Computed values

According to harmonic transition-state theory on rev-vdW-DF2, N2H4(ads) → 2 NH2(ads) on Ir(111) with 13.6 preadsorbed F atoms per nm² (1.03 nm² cell) (remark: this method missed its lab check on clean surfaces' barriers; no saddle, and the path may rise further) has a log10 k_f(200 °C) in s⁻¹ of 5.9, a log10 k_f(300 °C) in s⁻¹ of 7.3, a log10 k_f(400 °C) in s⁻¹ of 8.3 and a base-10 logarithm of the per-site reverse rate constant in s⁻¹ at 300 °C and unit coverages of 8.0.